First-principles data

[r2SCAN, for one domain at 0 K] layered perovskite Nb₂Sr₂O₇ (Cmc2₁): magnitude of the longitudinal piezoelectric coefficient d33 along c = 24.3 pC/N
[r2SCAN, for one domain at 0 K] Sc2TiO5 (Cmc21): magnitude of the longitudinal piezoelectric coefficient d33 along c = 0.0 pC/N
[r2SCAN, for one domain at 0 K] SiO₂ (I4̄): magnitude of the longitudinal piezoelectric coefficient d33 along c = 0.0 pC/N
[r2SCAN, for one domain at 0 K] LiWSbO6 (R3): magnitude of the longitudinal piezoelectric coefficient d33 along c = 2.9 pC/N
[r2SCAN, for one domain at 0 K] ZnNH₂F (Pna2₁): magnitude of the longitudinal piezoelectric coefficient d33 along c = 24.5 pC/N
[r2SCAN, for one domain at 0 K] ordered Cd₀.₂₅Zn₀.₇₅S (P4̄3m): magnitude of the longitudinal piezoelectric coefficient d33 along c = 0.0 pC/N
[r2SCAN+rVV10, for one domain at 0 K] ZnBaSiS₄ (Ama2): magnitude of the longitudinal piezoelectric coefficient d33 along c = 0.5 pC/N
[r2SCAN+rVV10, for one domain at 0 K] ordered MgTe₀.₇₅S₀.₂₅ (P3m1): magnitude of the longitudinal piezoelectric coefficient d33 along c = 10.8 pC/N
[r2SCAN+U, for one domain at 0 K] Bi2FeGaO6 (Pc): magnitude of the longitudinal piezoelectric coefficient d33 along c = 128.3 pC/N
[r2SCAN, for one domain at 0 K] NaTaO3 (R3c): magnitude of the longitudinal piezoelectric coefficient d33 along c = 25.5 pC/N
[r2SCAN, for one domain at 0 K] Ti₃AlSi₃O₁₂N (R3): magnitude of the longitudinal piezoelectric coefficient d33 along c = 0.2 pC/N
[r2SCAN, for one domain at 0 K] BeRbPO₄ (Pna2₁): magnitude of the longitudinal piezoelectric coefficient d33 along c = 2.5 pC/N
[r2SCAN, for one domain at 0 K] LiMgScWN4 (Pc): magnitude of the longitudinal piezoelectric coefficient d33 along c = 36.2 pC/N
[r2SCAN, for one domain at 0 K] Zr₂Be₂Ba₄NaB₆O₁₈ICl₂ (P4₂nm): magnitude of the longitudinal piezoelectric coefficient d33 along c = 22.4 pC/N
[r2SCAN, for one domain at 0 K] beta-B₂O₃ (Cmc2₁): magnitude of the longitudinal piezoelectric coefficient d33 along c = 1.6 pC/N